Computed values

Crystal	Space group	Case	Method	Remark	Result	experimental value
CS2	Cmce	at 0.5 GPa	HSE06+D3	-	volume 26.7 Å³ per atom	-
PbMnC2O6	R-3m	-	optB88-vdW	-	largest spin moment on one atom 4.483 μB	-
Ba2AuN	R3m	-	MS-B86bl	-	hole mass (harmonic mean over directions) 1.342 m_e; energy relative to the R-3m structure 2.01 meV/atom	-
C2H7ClN4O4Se	P-1	-	rVV10	without LO-TO splitting	top optical phonon 3493 cm⁻¹	-
In2Ge3S3Te3	R3m	-	r²SCAN+rVV10	-	energy of formation -0.28 eV per atom	-
Cd5Zn2S6Se	R3m	-1% uniaxial strain along [0001]	r2SCAN	-	hole mass (harmonic mean over directions) 0.397 m_e; energy relative to the unstrained cell 0.713 meV/atom; uniaxial stress, positive in tension -0.802 GPa	-
Cu2ZnGeSTe3	Cm	-2.4% biaxial strain in the (001) plane	PBEsol	-	volume 23.8 Å³ per atom	-
Sc3PtMn2	P4/mmm	-	MACE-MPA-0 (machine-learned potential)	-	shear modulus (Hill average) 41.58 GPa; Young's modulus (Hill average) 105.7 GPa; elastic constant C11 114.4 GPa; elastic constant C12 62.68 GPa; elastic constant C13 55.24 GPa; elastic constant C33 115.5 GPa	-
HfTa6P4	P-6m2	-	r2SCAN	-	energy of formation -0.78 eV per atom	-
Pb4GeSi7	P3m1	at 2 GPa	r2SCAN	doubtful: the cell's symmetry or starting geometry may have kept it from a lower structure	density of states within about 0.4 eV of the Fermi level 0.399 states/eV per atom	-
V6SnSb	Pm-3	-	r2SCAN	-	volume 14.9 Å³ per atom	-
MnIr2Al4	R-3m	-	HSE06	-	energy of formation -0.87 eV per atom	-
MnPd3Cu4	Immm	-	MACE-MPA-0 (machine-learned potential)	-	lowest optical phonon at the zone centre (negative if imaginary) 90.23 cm⁻¹	-
Bi2FeScO6	P4/mmm	-	r2SCAN	-	volume 12.1 Å³ per atom	-
MgAg2SnSe4	I-4	-	PBEsol	-	volume 26.7 Å³ per atom	-
Ir2Ni2Cu2AlGa5	I4mm	at 16 GPa	LDA	-	density of states within about 0.4 eV of the Fermi level 0.275 states/eV per atom	-
Fe4CoNi15	P4/mmm	at 12 GPa	PBEsol	-	density of states within about 0.4 eV of the Fermi level 0.967 states/eV per atom; spin polarisation near the Fermi level -62.59 %; largest spin moment on one atom 2.805 μB	-
Sb4SSeTe4	-	2D slab, +2% uniaxial strain along a shortest lattice vector, other dimensions held	HSE06@PBE	-	calculated smallest direct gap 1.207 eV	-
BaAgF6	C2/m	-	r2SCAN	-	volume 14.8 Å³ per atom	-
BiAs3Se6	P21/m	-1.5% biaxial strain in the (001) plane	r2SCAN	-	hole mass (harmonic mean over directions) 0.553 m_e; energy relative to the unstrained cell 2.111 meV/atom; mean in-plane stress, positive in tension -0.829 GPa	-
RaMnTeO6	P312	-	PBEsol	-	elastic constant C33 127.3 GPa; elastic constant C44 36.80 GPa; largest spin moment on one atom 2.675 μB; magnetocrystalline anisotropy (positive for an easy axis) -0.006 meV/atom; magnetocrystalline anisotropy per volume (positive for an easy axis) -0.063 MJ/m³; orbital moment of the most magnetic element -0.025 μB	-
Ta4Co7Ag	R-3m	-	r2SCAN	-	lattice constant a 4.765 Å; lattice constant c 24.63 Å; density 12.80 g/cm³; mean distance to the nearest neighbour 2.522 Å; shortest distance from Co to its first shell of neighbours 2.361 Å; longest distance from Co to its first shell of neighbours 2.539 Å	-
Cu2HgHfS3Se	Cm	-	vdW-DF2	-	energy of formation -0.70 eV per atom	-
Ti4Ni4GeSi3	Pm	+0.5% uniaxial strain along [100]	PET-OMat-S (machine-learned potential)	-	energy relative to the unstrained cell 0.181 meV/atom; uniaxial stress, positive in tension 0.865 GPa	-
AuAgSn4	R-3m	-	r2SCAN	-	density 8.511 g/cm³; mean distance to the nearest neighbour 2.907 Å	-
RuPd2NiSi4	Pm	+1% uniaxial strain along [010], other dimensions held	r²SCAN-L	-	density of states within about 0.2 eV of the Fermi level 0.251 states/eV per atom	-
SrPt3B	P4mm	on the lattice of CaPt3B	TM	-	density of states within about 0.2 eV of the Fermi level 0.345 states/eV per atom	-
CoPd3Pt3	R3m	-	SevenNet-0 (machine-learned potential)	without LO-TO splitting	top optical phonon 230 cm⁻¹	-
MgHF	I41md	-	HSE06	-	volume 10.6 Å³ per atom	-
Mg2Hg2Zn3CdS8	Pm	-	LAK	doubtful: it includes the strain energy of another functional's geometry	energy of formation -0.94 eV per atom	-
I2Br	C2	-	r²SCAN+D3(BJ)	-	volume 40.5 Å³ per atom	-
CuAlTe2	I-42d	+1.5% biaxial strain in the (001) plane	HSE06	-	calculated smallest direct gap 2.113 eV; hole mass (harmonic mean over directions) 0.311 m_e; energy relative to the unstrained cell 2.634 meV/atom; mean in-plane stress, positive in tension 0.922 GPa	unstrained CuAlTe2 (I-42d): band gap 2.06 eV (approximate)